Relaxed structures from a DFT study of interstitial Be at the As core of the 30° Shockley partial in GaAs (F-43m)

They can include metastable forms and reference structures, such as a clean host or a free molecule. Learned potentials proposed many of the starting structures, and made any amorphous part.

The defect in the dipole's cell (As288BeGa288, charge +2), relaxed in r2SCAN:
577
Lattice="21.4436 -19.6645 0.9696 20.3312 19.6645 -0.8532 0 0 16.0337" pbc="T T T"
As 12.496 9.418 -0.36
Ga 28.724 10.216 -0.286
As 17.204 6.14 -0.175
As 24.154 6.12 -0.151
Ga 26.462 6.933 -0.205
As 19.494 9.398 -0.161
As 26.427 9.384 -0.209
Ga 14.834 10.225 -0.229
Ga 21.812 10.208 -0.157
As 14.857 12.68 -0.205
Ga 24.117 13.474 -0.15
As 21.915 2.849 -0.069
Ga 17.281 3.697 -0.101
Ga 24.224 3.67 -0.098
Ga 19.53 6.949 -0.146
As 21.807 12.662 -0.122
Ga 17.19 13.491 -0.131
As 24.136 15.929 -0.076
Ga 22.036 0.398 0.049
As 17.252 15.944 -0.047
Ga 19.582 16.777 -0.02
As 19.732 -0.419 0.074
Ga 15.223 0.401 0.077
As 17.567 -3.692 0.222
Ga 26.863 -2.857 0.237
As 12.983 -0.475 0.178
Ga 12.984 -2.941 0.304
As 31.643 -3.584 0.394
Ga 10.728 -6.319 0.474
Ga 31.621 -6.062 0.494
As 10.755 -3.906 0.486
As 8.391 -7.013 0.596
Ga 6.096 -2.906 0.72
Ga 34 -2.806 0.861
As 6.133 -0.428 0.861
Ga 3.894 0.443 0.965
As 41.223 -0.424 1.098
Ga 38.933 0.411 1.159
As 4.221 2.885 1.196
As 34.163 -0.366 1.279
Ga 6.576 3.696 1.262
As 6.631 6.15 1.361
Ga 34.489 3.744 1.505
As 34.525 6.187 1.536
Ga 8.97 6.936 1.55
Ga 11.326 10.264 1.617
As 11.434 2.802 1.668
As 32.19 2.993 1.675
As 13.694 6.14 1.725
Ga 29.91 6.99 1.672
As 29.891 9.43 1.694
As 9.574 -0.631 1.784
Ga 13.743 3.691 1.815
Ga 27.683 3.675 1.85
As 27.624 6.131 1.79
Ga 16.025 6.958 1.813
As 16.005 9.409 1.787
As 22.964 9.388 1.843
Ga 18.333 10.219 1.84
Ga 25.274 10.198 1.804
As 25.262 12.649 1.835
As 18.441 2.856 1.919
As 25.384 2.853 1.91
Ga 20.757 3.675 1.924
As 20.686 6.125 1.865
Ga 23.001 6.937 1.854
As 18.342 12.672 1.875
Ga 20.662 13.488 1.893
As 30.043 -0.409 1.955
Ga 25.525 0.402 2.01
As 20.709 15.943 1.976
Ga 23.023 16.772 1.957
As 16.285 -0.42 2.13
As 23.223 -0.421 2.051
Ga 11.755 0.383 2.093
Ga 18.585 0.408 2.077
As 18.728 -16.79 2.208
Ga 21.036 -15.957 2.173
As 21.101 -13.502 2.25
As 21.046 -3.687 2.194
Ga 16.412 -2.877 2.225
Ga 23.359 -2.872 2.193
Ga 16.495 -12.673 2.312
Ga 23.417 -12.68 2.258
As 16.5 -10.221 2.335
As 23.445 -10.226 2.288
Ga 18.808 -9.409 2.292
Ga 25.766 -9.408 2.329
As 18.789 -6.956 2.277
As 25.765 -6.954 2.305
Ga 21.101 -6.141 2.258
As 14.121 -3.714 2.317
As 28.052 -3.678 2.284
Ga 30.373 -2.82 2.32
Ga 14.155 -6.171 2.357
Ga 28.09 -6.132 2.375
Ga 9.55 -3.024 2.418
Ga 32.171 0.653 2.377
As 30.449 -10.256 2.476
Ga 11.876 -9.451 2.468
As 11.862 -7.005 2.498
As 32.793 -6.929 2.534
Ga 7.232 -6.21 2.615
As 7.246 -3.763 2.669
Ga 7.482 0.411 2.748
Ga 35.136 -6.145 2.757
As 35.191 -3.691 2.842
Ga 37.547 -2.889 2.937
As 2.829 -0.426 2.973
Ga 0.544 0.42 3.034
As 37.79 -0.437 3.146
Ga 35.507 0.365 3.243
As 7.786 2.827 3.252
As 35.616 2.854 3.46
Ga 10.146 3.601 3.578
As 10.162 6.08 3.585
Ga 33.379 6.983 3.561
As 12.495 9.415 3.648
Ga 31.085 3.843 3.69
As 31.05 6.258 3.68
Ga 12.489 6.948 3.696
Ga 28.738 10.216 3.718
As 28.841 2.858 3.842
As 17.196 6.13 3.828
Ga 26.47 6.944 3.8
As 19.494 9.396 3.845
As 26.433 9.396 3.798
Ga 14.83 10.23 3.777
As 14.848 12.688 3.806
As 14.929 2.855 3.852
As 21.923 2.853 3.936
Ga 17.26 3.68 3.897
Ga 24.227 3.67 3.91
As 24.163 6.123 3.855
Ga 19.522 6.944 3.86
Ga 21.813 10.211 3.851
As 21.818 12.666 3.884
Ga 17.182 13.492 3.882
Ga 24.131 13.483 3.856
As 24.177 15.943 3.929
Ga 22.069 0.403 4.045
Ga 28.915 0.379 3.981
As 17.234 15.945 3.974
Ga 19.561 16.775 3.994
As 19.772 -0.419 4.068
As 26.629 -0.423 4.058
Ga 15.057 0.41 4.096
As 22.181 -16.783 4.169
Ga 17.576 -15.965 4.23
Ga 24.504 -15.948 4.175
As 17.581 -3.694 4.223
As 24.532 -3.692 4.22
Ga 19.883 -2.872 4.188
As 12.734 -0.44 4.21
As 17.637 -13.506 4.298
As 24.577 -13.495 4.264
Ga 19.944 -12.684 4.263
Ga 26.902 -12.675 4.322
As 19.962 -10.228 4.293
As 26.945 -10.218 4.346
Ga 22.276 -9.41 4.288
As 15.329 -6.97 4.344
As 22.264 -6.956 4.271
Ga 17.631 -6.149 4.283
Ga 24.583 -6.143 4.294
Ga 12.938 -2.895 4.304
Ga 26.85 -2.866 4.253
As 13.049 -10.245 4.439
Ga 15.348 -9.421 4.353
As 29.297 -6.931 4.405
As 31.66 -3.582 4.399
Ga 29.277 -9.401 4.45
Ga 10.67 -6.155 4.489
Ga 31.628 -6.061 4.498
As 10.637 -3.671 4.504
As 8.383 -6.998 4.604
Ga 6.163 -2.911 4.72
As 6.407 -0.444 4.813
Ga 34.041 -2.844 4.853
Ga 4.079 0.414 4.936
Ga 32.257 0.648 4.86
As 41.152 -0.425 5.128
Ga 38.863 0.414 5.202
As 4.232 2.872 5.196
Ga 6.563 3.691 5.232
As 34.381 -0.432 5.274
As 6.634 6.146 5.357
Ga 34.511 3.749 5.484
As 34.534 6.19 5.544
Ga 8.964 6.952 5.532
As 32.228 2.972 5.638
Ga 11.326 10.268 5.62
As 11.393 2.775 5.691
As 13.682 6.125 5.728
Ga 29.905 6.999 5.71
As 29.889 9.437 5.714
Ga 13.725 3.671 5.809
Ga 27.674 3.68 5.829
As 27.618 6.135 5.799
Ga 16.018 6.95 5.81
As 16.001 9.402 5.79
Ga 18.332 10.213 5.845
Ga 25.273 10.194 5.813
As 25.257 12.644 5.849
As 30.245 -0.352 5.949
As 18.446 2.857 5.913
As 25.377 2.853 5.921
Ga 20.76 3.675 5.927
As 20.688 6.124 5.868
Ga 23.003 6.935 5.858
As 22.963 9.386 5.85
As 18.345 12.667 5.879
Ga 20.665 13.487 5.896
Ga 18.603 0.408 6.043
Ga 25.487 0.401 6.049
As 20.716 15.942 5.974
Ga 23.03 16.778 5.95
As 16.309 -0.425 6.062
As 23.195 -0.424 6.077
As 18.715 -16.788 6.22
Ga 21.028 -15.955 6.184
As 21.042 -3.689 6.206
Ga 16.414 -2.881 6.214
Ga 23.354 -2.874 6.205
As 21.097 -13.5 6.259
Ga 16.502 -12.67 6.319
Ga 23.412 -12.673 6.267
As 16.502 -10.22 6.35
As 23.446 -10.219 6.295
Ga 18.809 -9.409 6.303
Ga 25.769 -9.401 6.338
As 18.788 -6.955 6.29
As 25.773 -6.945 6.312
Ga 14.16 -6.174 6.347
Ga 21.099 -6.142 6.27
As 14.123 -3.717 6.284
As 28.076 -3.659 6.287
Ga 30.402 -2.784 6.318
Ga 11.613 0.373 6.274
Ga 11.876 -9.453 6.443
As 11.865 -7.009 6.439
Ga 28.101 -6.119 6.381
As 30.447 -10.245 6.484
As 32.79 -6.927 6.545
Ga 7.227 -6.221 6.632
Ga 9.519 -3.02 6.623
As 7.222 -3.778 6.714
Ga 35.131 -6.142 6.777
As 35.176 -3.686 6.878
As 2.868 -0.419 6.913
Ga 7.341 0.419 6.937
Ga 37.527 -2.877 6.958
Ga 0.576 0.42 6.991
As 37.707 -0.419 7.202
As 9.512 -0.619 7.256
Ga 35.411 0.443 7.334
As 7.706 2.85 7.275
As 35.6 2.9 7.48
Ga 10.032 3.686 7.454
As 10.147 6.125 7.6
Ga 33.372 6.988 7.568
Ga 31.087 3.724 7.675
As 31.07 6.177 7.678
Ga 12.495 6.957 7.689
As 12.494 9.421 7.654
Ga 28.724 10.217 7.73
As 14.967 2.844 7.834
As 28.815 2.882 7.84
As 17.204 6.141 7.829
Ga 26.462 6.933 7.812
As 26.427 9.384 7.807
Ga 14.834 10.226 7.781
As 14.857 12.681 7.811
Ga 29.003 0.439 7.913
As 21.915 2.849 7.946
Ga 17.278 3.697 7.887
Ga 24.224 3.669 7.921
As 24.154 6.12 7.865
Ga 19.53 6.949 7.864
As 19.494 9.398 7.853
Ga 21.813 10.208 7.859
As 21.807 12.662 7.894
Ga 17.191 13.491 7.885
Ga 24.116 13.473 7.866
As 24.134 15.929 7.941
As 26.702 -0.411 8.033
As 17.252 15.944 7.971
Ga 19.582 16.777 7.997
As 12.986 -0.471 8.142
As 19.729 -0.42 8.082
Ga 15.228 0.407 8.07
Ga 22.034 0.397 8.065
As 22.187 -16.784 8.171
Ga 17.578 -15.961 8.246
Ga 24.508 -15.95 8.177
As 17.566 -3.69 8.229
As 24.542 -3.684 8.226
Ga 19.873 -2.873 8.197
As 17.637 -13.503 8.31
As 24.578 -13.497 8.265
Ga 19.945 -12.683 8.274
Ga 26.903 -12.682 8.323
As 19.967 -10.227 8.301
Ga 22.28 -9.409 8.298
As 22.271 -6.954 8.279
Ga 17.621 -6.147 8.293
Ga 24.59 -6.138 8.301
Ga 12.983 -2.94 8.297
Ga 26.863 -2.858 8.253
As 13.028 -10.224 8.448
As 26.944 -10.223 8.353
Ga 15.336 -9.418 8.362
As 15.313 -6.962 8.354
As 29.292 -6.931 8.416
As 31.643 -3.584 8.411
Ga 29.273 -9.4 8.461
Ga 10.728 -6.317 8.487
Ga 31.621 -6.062 8.51
As 10.753 -3.902 8.493
As 8.391 -7.012 8.612
Ga 6.095 -2.91 8.734
Ga 34 -2.806 8.877
As 6.134 -0.43 8.871
Ga 3.892 0.441 8.981
As 41.224 -0.424 9.116
Ga 38.933 0.411 9.177
As 4.205 2.885 9.218
As 34.163 -0.366 9.295
Ga 6.547 3.709 9.276
As 6.618 6.158 9.38
Ga 34.489 3.744 9.522
As 34.526 6.186 9.553
Ga 8.949 6.955 9.566
Ga 11.325 10.265 9.632
As 32.191 2.992 9.691
As 13.693 6.17 9.736
Ga 29.911 6.991 9.688
As 29.892 9.432 9.711
As 9.556 -0.625 9.782
As 11.491 2.786 9.756
Ga 13.798 3.74 9.76
As 27.624 6.132 9.807
Ga 16.035 6.966 9.811
As 16.006 9.413 9.802
Ga 25.275 10.198 9.821
As 18.437 2.846 9.914
As 25.385 2.853 9.927
Ga 20.762 3.675 9.94
Ga 27.684 3.676 9.867
As 20.684 6.124 9.879
Ga 23.002 6.937 9.871
As 22.964 9.388 9.86
Ga 18.336 10.22 9.854
As 18.343 12.672 9.892
As 25.263 12.65 9.852
Ga 20.663 13.488 9.91
As 30.043 -0.409 9.972
Ga 25.526 0.401 10.026
As 20.709 15.943 9.994
Ga 23.023 16.772 9.975
As 16.291 -0.426 10.124
As 23.224 -0.422 10.066
Ga 11.754 0.318 10.059
Ga 18.597 0.397 10.092
As 18.728 -16.79 10.225
Ga 21.036 -15.957 10.192
As 21.047 -3.688 10.208
Ga 16.423 -2.886 10.239
Ga 23.36 -2.873 10.21
As 21.101 -13.503 10.267
Ga 16.496 -12.673 10.329
Ga 23.416 -12.68 10.276
As 23.445 -10.226 10.305
Ga 18.809 -9.41 10.308
Ga 25.765 -9.408 10.346
As 18.79 -6.957 10.292
As 25.765 -6.954 10.322
Ga 21.102 -6.142 10.275
As 14.125 -3.707 10.315
As 28.052 -3.678 10.301
Ga 30.374 -2.82 10.337
As 16.501 -10.222 10.353
Ga 14.156 -6.173 10.373
Ga 28.089 -6.131 10.393
Ga 9.551 -3.022 10.422
Ga 32.171 0.653 10.393
As 30.444 -10.243 10.497
Ga 11.876 -9.449 10.484
As 11.861 -7.002 10.513
As 32.793 -6.929 10.552
Ga 7.234 -6.209 10.63
As 7.248 -3.76 10.685
Ga 35.136 -6.146 10.774
Ga 7.465 0.407 10.767
As 35.191 -3.691 10.86
Ga 37.547 -2.889 10.954
As 2.831 -0.426 10.992
Ga 0.544 0.42 11.052
As 37.79 -0.437 11.163
Ga 35.507 0.365 11.26
As 7.758 2.824 11.265
As 35.616 2.854 11.477
Ga 10.08 3.645 11.581
As 10.159 6.105 11.601
Ga 33.379 6.984 11.577
Ga 31.086 3.844 11.706
As 31.051 6.259 11.696
Ga 12.492 6.953 11.717
As 12.495 9.418 11.667
Ga 28.741 10.22 11.735
Be 12.63 2.153 11.78
As 17.184 6.14 11.845
Ga 26.472 6.946 11.817
As 26.436 9.398 11.814
Ga 14.832 10.229 11.795
As 14.848 12.687 11.824
As 14.901 2.838 11.879
As 28.843 2.859 11.859
Ga 17.356 3.708 11.914
Ga 24.23 3.671 11.926
As 24.164 6.124 11.872
Ga 19.529 6.942 11.877
As 19.491 9.394 11.862
Ga 21.814 10.208 11.868
As 21.817 12.665 11.901
Ga 17.182 13.491 11.899
Ga 24.131 13.482 11.874
As 24.178 15.943 11.946
Ga 28.916 0.379 11.997
As 21.923 2.852 11.952
As 17.234 15.945 11.991
Ga 19.561 16.775 12.012
As 19.778 -0.424 12.085
As 26.629 -0.423 12.075
Ga 15.123 0.358 12.125
Ga 22.075 0.401 12.062
As 22.179 -16.783 12.19
Ga 17.576 -15.966 12.248
Ga 24.501 -15.947 12.201
As 17.585 -3.697 12.239
As 24.532 -3.692 12.237
Ga 19.889 -2.878 12.205
As 17.637 -13.507 12.316
As 24.574 -13.495 12.284
Ga 19.944 -12.685 12.281
Ga 26.897 -12.671 12.346
As 19.963 -10.228 12.309
Ga 22.277 -9.41 12.306
As 22.265 -6.957 12.288
Ga 17.634 -6.153 12.299
Ga 24.584 -6.144 12.311
Ga 12.949 -2.94 12.313
Ga 26.851 -2.866 12.27
As 12.732 -0.397 12.251
As 26.944 -10.215 12.365
Ga 15.348 -9.42 12.369
As 15.329 -6.968 12.36
As 29.296 -6.928 12.424
As 31.66 -3.582 12.416
As 13.049 -10.244 12.455
Ga 29.274 -9.396 12.475
Ga 10.675 -6.149 12.505
Ga 31.627 -6.061 12.517
As 10.633 -3.651 12.519
As 8.386 -6.991 12.62
Ga 6.164 -2.912 12.738
As 6.408 -0.444 12.837
Ga 34.041 -2.844 12.871
Ga 32.257 0.648 12.877
Ga 4.079 0.415 12.955
As 41.152 -0.425 13.145
Ga 38.863 0.414 13.219
As 4.242 2.873 13.217
As 34.38 -0.433 13.291
Ga 6.576 3.695 13.275
As 6.635 6.149 13.377
Ga 34.51 3.749 13.501
As 34.534 6.19 13.561
Ga 8.965 6.948 13.57
Ga 11.325 10.267 13.644
As 11.412 2.749 13.694
As 32.228 2.972 13.655
Ga 29.905 7.001 13.726
As 29.89 9.439 13.731
Ga 27.675 3.681 13.845
As 13.679 6.141 13.754
As 27.619 6.136 13.816
Ga 16.024 6.951 13.847
As 16.001 9.403 13.81
Ga 25.274 10.193 13.83
As 18.444 2.85 13.95
As 25.378 2.854 13.937
Ga 13.774 3.702 13.916
Ga 20.767 3.676 13.945
As 20.687 6.124 13.889
Ga 23.004 6.935 13.875
As 22.963 9.386 13.868
Ga 18.333 10.212 13.865
As 25.257 12.644 13.866
As 18.345 12.666 13.896
Ga 20.666 13.486 13.913
As 30.245 -0.352 13.966
As 20.716 15.941 13.991
Ga 23.03 16.778 13.968
As 16.324 -0.435 14.112
As 23.197 -0.424 14.095
Ga 18.618 0.397 14.064
Ga 25.488 0.401 14.066
As 18.714 -16.788 14.238
Ga 21.027 -15.955 14.204
As 21.044 -3.69 14.226
Ga 16.425 -2.895 14.235
Ga 23.356 -2.875 14.222
As 21.096 -13.5 14.278
Ga 16.502 -12.67 14.335
Ga 23.411 -12.672 14.287
As 23.445 -10.219 14.314
Ga 18.81 -9.409 14.32
As 18.788 -6.956 14.308
As 25.773 -6.945 14.331
Ga 21.1 -6.143 14.288
As 14.125 -3.708 14.313
As 28.076 -3.658 14.305
Ga 30.402 -2.783 14.335
As 16.502 -10.219 14.366
Ga 25.768 -9.4 14.358
Ga 14.161 -6.174 14.364
Ga 28.101 -6.117 14.4
Ga 11.596 0.343 14.37
As 30.448 -10.249 14.503
Ga 11.877 -9.452 14.458
As 11.864 -7.006 14.456
As 32.79 -6.927 14.562
Ga 7.228 -6.222 14.651
As 7.222 -3.779 14.732
Ga 9.52 -3.024 14.653
Ga 35.131 -6.143 14.795
As 35.175 -3.687 14.895
As 2.868 -0.419 14.931
Ga 37.526 -2.877 14.975
Ga 0.576 0.421 15.008
Ga 7.335 0.431 14.964
As 37.706 -0.419 15.219
As 9.49 -0.631 15.3
As 7.757 2.851 15.288
Ga 35.41 0.443 15.351
As 35.599 2.9 15.497
As 10.161 6.097 15.605
Ga 33.372 6.989 15.584
Ga 10.113 3.633 15.679
Ga 31.087 3.725 15.692
As 31.07 6.178 15.694
Ga 12.494 6.954 15.738
Ga 29.003 0.439 15.93
As 14.971 2.844 15.907
As 28.815 2.883 15.856
As 26.702 -0.411 16.051
As 22.19 -16.784 16.188
Ga 24.513 -15.95 16.197
As 24.542 -3.684 16.244
Ga 19.873 -2.873 16.216
Ga 17.576 -15.96 16.263
As 17.636 -13.503 16.327
As 24.581 -13.497 16.283
Ga 19.944 -12.683 16.292
Ga 26.907 -12.684 16.348
As 19.966 -10.227 16.319
Ga 22.279 -9.408 16.316
As 22.271 -6.954 16.297
Ga 17.621 -6.148 16.311
Ga 24.59 -6.137 16.318
As 26.946 -10.224 16.371
Ga 15.336 -9.417 16.378
As 15.312 -6.961 16.372
As 29.293 -6.933 16.433
As 13.028 -10.224 16.464
Ga 29.276 -9.403 16.481
